Simulation summary

At the PBEsol ΔSCF on r2SCAN+rVV10 geometries level, a surface Ti atom (bonded to H and 5 O; 0.7 Å below the adsorbate-free surface's top heavy atom) beside the adsorbed product of the step SiH3* → SiH2* + H* (earlier: SiH3(NiPr2) dissociates at its bond to NiPr2) on bare TiO2 anatase (101) surface (adsorbed at a surface density of 0.86 × 10¹⁴ per cm²) (remark: its lab check passed, but had no case like this; the product may have lower forms; less sure, as electrons probably drifted into a level that the hole pulls down; less sure for a transition metal in a compound) shows a core-level Ti 2p3/2 binding-energy shift (relative to the substrate's own line) of -0.61 eV.
At the r2SCAN ΔSCF on r2SCAN+rVV10 geometries level, a surface Ti atom (bonded to 5 N, and to N of the adsorbate; level with the adsorbate-free surface's top heavy atom; one of 2 alike) beside the adsorbed product of the step N2H4 → NHNH2* + H* (N2H4 dissociates at a bond to H) on clean TiN(100) (adsorbed at a surface density of 0.86 × 10¹⁴ per cm²) (remark: its lab check passed, but had no case like this; the program warned about the relaxation's electronic state; the product may have lower forms) shows a core-level Ti 2p3/2 binding-energy shift (relative to the substrate's own line) of 0.27 eV, an initial-state part of the Ti 2p3/2 shift (relative to the substrate's own line) of 0.37 eV and a final-state (screening) part of the Ti 2p3/2 shift (relative to the substrate's own line) of -0.10 eV.
According to PBEsol ΔSCF on r2SCAN+rVV10 geometries, a surface Ti atom (bonded to 8 Si, and to P of the adsorbate; 0.1 Å below the adsorbate-free surface's top heavy atom) beside intact adsorbed PCl3 on clean C54-TiSi2(001) slab (adsorbed at a surface density of 0.64 × 10¹⁴ per cm²) (remark: its lab check passed, but had no case like this; the thin slab distorts; the surface is metastable, as it has a lower form; at best metastable, as a reacted form is lower) has a core-level Ti 2p3/2 binding-energy shift (relative to the substrate's own line) of 0.07 eV.